DFT results

r2SCAN+D3 gives I (iodine) (space group I4/mmm, #139) a magnetization M of 0.00 μ_B/atom.